{"compound": "ZrTi5N6", "space_group": "C2/m", "method": "DFT-r2SCAN", "shear elastic modulus [GPa]": 182, "Young's modulus [GPa]": 450}